Calculated properties

tetragonal LuSi₂NbO₈ in I4̄m2, tetragonal
functional: DFT-PBE
formation energy: -2.83 eV per atom

tetragonal WSiC₂ in P4̄m2, tetragonal
functional: DFT-PBEsol
direction-averaged resistivity scaling figure of merit (ρ_0λ): 7.448 10⁻¹⁶ Ω m²
resistivity–mean free path product in the basal plane: 7.032 10⁻¹⁶ Ω m²
bulk resistivity × MFP, c direction: 8.446 10⁻¹⁶ Ω m²
ν (Hill average): 0.358
polycrystalline longitudinal elastic wave velocity v_l: 6.153 km/s
shear sound speed (polycrystalline): 2.894 km/s

rhombohedral TiNbCSi in R3m, rhombohedral, on the lattice of HfNbCSi
functional: vdW-DF-cx
density of electronic states g(E) within roughly 0.2 eV on either side of the Fermi level: 0.767 states/eV per atom
avg. Fermi velocity v_F: 3.204 10⁵ m/s

monoclinic Mo₄SSe₇ in Pm, monoclinic, +1.5% biaxial strain in the (001) plane
functional: GFN1-xTB (tight binding)
remark: doubtful: it relaxed to a cell whose proportions differ from the given one's by over 8%
V/N: 20.5 Å^3/atom

hexagonal indium gallium aluminum oxide In₂GaAlO₆ in P6̄m2, hexagonal, +1.6% uniaxial strain along [0001], other dimensions held
functional: SCAN
remark: doubtful
orientationally averaged effective hole mass (harmonic average): 2.117 m₀

orthorhombic indium monosulfide, at 1 GPa
functional: DFT-PBEsol
maximum first-shell In–neighbour separation r_max: 2.757 Å
volume change: -3.408 %

monoclinic intermetallic Ru₂Rh in C2/c, monoclinic, -1.2% uniaxial strain along [001]
functional: DFT-PBEsol
density of electronic states g(E) within roughly 0.2 eV on either side of the Fermi level: 0.866 states/eV per atom

cubic SiSn in Fm3̄m, cubic, -0.75% biaxial strain in the (001) plane
functional: GFN1-xTB (tight binding)
lowest zone-center optical phonon frequency (negative if imaginary): 305.2 cm^-1